At the PBEsol on r²SCAN+rVV10 geometries level, perovskite (KTaO3)_8 containing 2 substitutional Nb at Ta positions (one quasirandom supercell, relaxed to zero stress, Cm, pseudocubic axes chosen so that a ≤ b ≤ c) (remark: not checked against measurements) shows an average Born effective charge of K along the a axis of 1.15 e, a mean K BEC along b of 1.15 e, a site-averaged BEC of K along c of 1.15 e, an average Born effective charge of Nb along the a axis of 8.62 e, a mean Nb BEC along b of 8.62 e and a site-averaged BEC of Nb along c of 8.32 e.